Simulation summary

With r²SCAN+rVV10, we obtain for Cl1 H1 S1 Zr1 (R3m) (remark: doubtful: it includes the strain energy of another functional's geometry) a formation energy per atom of -1.60 eV/atom.

With LDA, we obtain for Ag2 S1 Se2 Sn1 (Cmc2₁) (remark: doubtful: it includes the strain energy of another functional's geometry) a formation energy per atom of -0.18 eV/atom.

With HSE06, we obtain for Rh2CdZn3 (Cmmm) a formation energy per atom of -0.40 eV/atom.

With vdW-DF2, we obtain for Rb3AuI2 (Immm) a formation energy per atom of -1.53 eV/atom.

With mBEEF, we obtain for Ba2CuSe3 (Immm) a formation energy per atom of -1.54 eV/atom.

Calculations on Ag1 In1 Sr1 (C2/m) with PET-OMat-S (machine-learned potential) yield a formation energy per atom of -0.39 eV/atom.

With PET-OMat-S+D3(BJ) (machine-learned potential), we obtain for Ba1 Cs1 P1 (P4/nmm) a formation energy per atom of -0.68 eV/atom.

Calculations on Ca5AsP7 (Cm) with LAK (remark: doubtful: it includes the strain energy of another functional's geometry) yield a formation energy per atom of -1.02 eV/atom.